{"formula": "Ni12CaB6", "sg": "R-3m, #166", "xc": "r2SCAN", "C11 [GPa]": 334, "C12 [GPa]": 130, "C13 [GPa]": 123, "C33 [GPa]": 337, "C44 [GPa]": 108, "C14 [GPa]": -17.9}
{"formula": "CoSeO4·5H2O", "sg": "P-1, #2", "xc": "r2SCAN+U+rVV10", "C45 [GPa]": -1.5, "C46 [GPa]": -3.2, "C56 [GPa]": 0.3}
{"formula": "Ga2Mg3Sr", "sg": "C2/m, #12", "xc": "r2SCAN", "C46 [GPa]": -0.2}
{"formula": "C11H13N3O9Zn", "sg": "P-1", "xc": "r2SCAN+rVV10", "C44 [GPa]": 11.6, "C55 [GPa]": 6.3, "C66 [GPa]": 14.2, "C14 [GPa]": -0.7, "C15 [GPa]": -2.8, "C16 [GPa]": -5.0}
{"formula": "Al2Mg5Ba", "sg": "Immm, #71", "xc": "r2SCAN", "C44 [GPa]": 12.8, "C55 [GPa]": 35.0, "C66 [GPa]": 36.0}
{"formula": "EuPtGe", "sg": "P213", "xc": "r2SCAN", "C11 [GPa]": 100, "C12 [GPa]": 75.7, "C44 [GPa]": 27.8}
{"formula": "HgNH2Cl", "sg": "Pmma, #51", "xc": "r2SCAN+rVV10", "C44 [GPa]": 17.7, "C55 [GPa]": 5.9, "C66 [GPa]": 8.4}
{"formula": "Hf2PdZn", "sg": "P4/mmm", "xc": "r2SCAN", "C11 [GPa]": 172, "C12 [GPa]": 133, "C13 [GPa]": 121, "C33 [GPa]": 183, "C44 [GPa]": 54.8, "C66 [GPa]": 52.8}
{"formula": "ZrP2S7", "sg": "Fddd, #70", "xc": "r2SCAN+rVV10", "C44 [GPa]": 18.6, "C55 [GPa]": 12.7, "C66 [GPa]": 11.7}
{"formula": "GaZn2Rh4Ge", "sg": "P4/mmm, #123", "xc": "r2SCAN", "C11 [GPa]": 337, "C12 [GPa]": 146, "C13 [GPa]": 154, "C33 [GPa]": 327, "C44 [GPa]": 93.4, "C66 [GPa]": 85.7}
{"formula": "AgP15", "sg": "P-1", "xc": "r2SCAN+rVV10", "C44 [GPa]": 25.3, "C55 [GPa]": 16.4, "C66 [GPa]": 38.3, "C14 [GPa]": -2.1, "C15 [GPa]": -9.1, "C16 [GPa]": 15.6}
{"formula": "InPd2Ca5", "sg": "I4/mcm, #140", "xc": "r2SCAN", "C11 [GPa]": 54.9, "C12 [GPa]": 35.3, "C13 [GPa]": 26.0, "C33 [GPa]": 55.5, "C44 [GPa]": 24.0, "C66 [GPa]": 28.6}
{"formula": "SnGa3In", "sg": "P-1, #2", "xc": "r2SCAN", "C45 [GPa]": -3.5, "C46 [GPa]": -2.6, "C56 [GPa]": -6.6}
{"formula": "C10H14Cl2MnN2O2", "sg": "P-1, #2", "xc": "r2SCAN+rVV10", "C11 [GPa]": 34.3, "C12 [GPa]": 15.3, "C13 [GPa]": 8.5, "C22 [GPa]": 35.4, "C23 [GPa]": 8.6, "C33 [GPa]": 39.6}
{"formula": "RhNiW2", "sg": "Pmm2, #25", "xc": "r2SCAN", "C44 [GPa]": 143, "C55 [GPa]": 66.7, "C66 [GPa]": 113}
{"formula": "Sn3Ca", "sg": "Pm-3m, #221", "xc": "r2SCAN", "C11 [GPa]": 81.8, "C12 [GPa]": 33.6, "C44 [GPa]": 29.7}